{"compound": "CuGePS", "space_group": "R3m", "system": "+3% shear strain between [0001] and [1-100]", "method": "r2SCAN", "density of states within about 0.2 eV of the Fermi level [states/eV per atom]": 0.041, "energy relative to the unstrained cell [meV/atom]": 2.275, "shear stress [GPa]": 1.289}
{"compound": "Mn2Ru5RhGa4", "space_group": "Cm", "system": "+3% biaxial strain in the (010) plane, other dimensions held", "method": "PBEsol", "remark": "not the ground state", "computed band gap [eV]": 0.0}
{"compound": "Ba3As2Sb", "space_group": "P-62m", "method": "PBEsol", "lowest optical phonon at the zone centre (negative if imaginary) [cm⁻¹]": 45.91}
{"compound": "CaCrIrGe2", "space_group": "I-4m2", "method": "BLYP", "magnetic moment [μB per atom]": 0.5}
{"compound": "VPbO2", "space_group": "R-3m", "system": "spins up-up-down-down", "method": "LDA", "magnetic moment [μB per atom]": 0.0}
{"compound": "BiTeS", "space_group": "C2/m", "method": "PBEsol", "volume [Å³ per atom]": 30}
{"compound": "FePt6Ni", "space_group": "P4/mmm", "system": "+1.5% biaxial strain in the (001) plane", "method": "EAM (force field)", "volume [Å³ per atom]": 14}
{"compound": "RhCu4Ag4", "space_group": "I4/mmm", "method": "r²SCAN+rVV10", "density of states within about 0.2 eV of the Fermi level [states/eV per atom]": 0.350}
{"compound": "BeAu2SiTeSe3", "space_group": "P1", "system": "on the lattice of BeAg2SiTeSe3", "method": "HSE06", "computed band gap [eV]": 1.7}
{"compound": "NbW3Se8", "space_group": "Pmm2", "method": "GFN1-xTB (tight binding)", "density of states within about 0.4 eV of the Fermi level [states/eV per atom]": 0.360}
{"compound": "MgZnPbMnO6", "space_group": "R3", "method": "HLE17", "electron effective mass [electron masses]": 1.75}
{"compound": "CeCoNiAs2", "space_group": "P4/nmm", "system": "-1.2% uniaxial strain along [110]", "method": "r2SCAN", "volume [Å³ per atom]": 16}
{"compound": "BaB2PbO6", "space_group": "R-3", "method": "LDA", "volume [Å³ per atom]": 13}
{"compound": "YAl5As5Se", "space_group": "P1", "method": "PET-OMat-S (machine-learned potential)", "remark": "without LO-TO splitting", "highest zone-center phonon [cm⁻¹]": 312}
{"compound": "Pt5PbP", "space_group": "P4/mmm", "method": "GAM", "remark": "without LO-TO splitting", "highest zone-center phonon [cm⁻¹]": 343}
{"compound": "C16H11IO", "space_group": "P1", "method": "r²SCAN+D3(BJ)", "lattice constant a [Å]": 4.001, "lattice constant b [Å]": 6.456, "lattice constant c [Å]": 12.68, "density [g/cm³]": 1.821, "mean distance to the nearest neighbour [Å]": 1.181, "shortest distance from C to its first shell of neighbours [Å]": 1.080}